carborundum (P6_3/mmc), (10-10) face, 9.9 Å slab by PBEsol => mean NN distance 1.993 Å, film thickness (nucleus to nucleus) 8.863 Å, minimum nearest-neighbour distance 1.959 Å
KNaTe (Pnma), (001) face, 4.7 Å slab by PBE => mean NN distance 3.141 Å, film thickness (nucleus to nucleus) 3.371 Å, minimum nearest-neighbour distance 3.026 Å
white tin (elemental tin), (110) face, 8.4 Å slab by PBE => mean NN distance 3.013 Å, film thickness (nucleus to nucleus) 6.321 Å, minimum nearest-neighbour distance 3.013 Å
W2MoGe2Si4 (C2/m), (010) face, 9.1 Å slab by r2SCAN => mean NN distance 2.545 Å, film thickness (nucleus to nucleus) 7.453 Å, minimum nearest-neighbour distance 2.477 Å
PdTeSe (P3m1), (11-20) face, 3.9 Å slab by PBEsol => mean NN distance 2.516 Å, film thickness (nucleus to nucleus) 2.827 Å, minimum nearest-neighbour distance 2.511 Å
tantalum(IV) carbide (P6_3mc), (11-20) face, 5.1 Å slab by PBE => mean NN distance 2.034 Å, film thickness (nucleus to nucleus) 3.567 Å, minimum nearest-neighbour distance 2.006 Å
TiNiGe2 (Pmn2_1), (100) face, 3.9 Å slab by PBEsol => mean NN distance 2.434 Å, film thickness (nucleus to nucleus) 2.802 Å, minimum nearest-neighbour distance 2.397 Å
NbMn (R-3m), (10-10) face, 6.0 Å slab by PBE (remark: doubtful) => mean NN distance 2.431 Å, film thickness (nucleus to nucleus) 5.050 Å, minimum nearest-neighbour distance 2.345 Å
zinc-blende GaN (F-43m), (110) surface, 6.4 Å film by PBEsol => mean NN distance 1.884 Å, film thickness (nucleus to nucleus) 4.833 Å, minimum nearest-neighbour distance 1.844 Å
AgCuI2 (P3m1), (11-20) face, 4.3 Å slab by PBEsol => mean NN distance 2.544 Å, film thickness (nucleus to nucleus) 2.857 Å, minimum nearest-neighbour distance 2.490 Å
InGa2AlP4 (Cm), (010) surface, 5.9 Å film by PBEsol => mean NN distance 2.353 Å, film thickness (nucleus to nucleus) 4.484 Å, minimum nearest-neighbour distance 2.297 Å
CdHg2Te3 (P3m1), (11-20) face, 9.2 Å slab by r2SCAN => mean NN distance 2.778 Å, film thickness (nucleus to nucleus) 7.577 Å, minimum nearest-neighbour distance 2.767 Å
VWMoSi6 (Fmm2), (100) face, 9.1 Å slab by PBE => mean NN distance 2.539 Å, film thickness (nucleus to nucleus) 6.868 Å, minimum nearest-neighbour distance 2.498 Å
TiRu2Al (P4/mmm), (110) face, 8.5 Å slab by PBEsol => mean NN distance 2.560 Å, film thickness (nucleus to nucleus) 6.408 Å, minimum nearest-neighbour distance 2.531 Å
Zr3Al (Pm-3m), (111) surface, 7.6 Å film by PBE => mean NN distance 3.021 Å, film thickness (nucleus to nucleus) 5.015 Å, minimum nearest-neighbour distance 2.994 Å
ordered In0.5Al0.5N (R3m), (11-20) face, 10.0 Å slab by PBE => mean NN distance 1.933 Å, film thickness (nucleus to nucleus) 8.799 Å, minimum nearest-neighbour distance 1.821 Å